DFT results

zircon (ZrSiO4), Be on the Si site (Be_{Si}) / r2SCAN (remark: this charge state isn't settled) / distance from the Be atom to its nearest neighbour, O (charge +1): 1.49 Å / displacement of the Be atom from the lattice site (charge +1): 0.37 Å